Computed values

When Y2GeSiO7 (Cm) (under biaxial strain of +1.5% in the (010) plane) is calculated with MACE-MPA-0 (machine-learned potential), the volume is 14 Å³ per atom.